Simulation summary

When a Ru dopant on a Rh site (RuRh) in ScRhTe [No. 216] (1 in 8) is calculated with r2SCAN, the unit-cell parameter a is 6.276 angstrom, the avg. dopant–NN distance (8 neighbors) is 2.700 angstrom and the atomic volume change ΔΩ/Ω_0 is 0.003 %.

When Sb substituting for As (next to 3 Hf and 3 Y) in Y5Hf3As8 [R-3m] (1 in 16) is calculated with TM, the mean density of states in a window of roughly ±0.4 eV centred on E_F is 0.320 states/eV per atom.

We ran r2SCAN on a neutral Se-site vacancy (VSe) (next to 2 Cd and 2 Zn) in Cd3ZnSe2Te2 [No. 38] (32-atom cell, from the pure elements) and found that its defect formation enthalpy ΔH_f is 3.13 eV.

We ran PBEsol on the (100) surface of TaV2Co5 [I4/mmm] (9.0 Å film) and found that its mean density of states in a window of roughly ±0.2 eV centred on E_F is 1.314 states/eV per atom.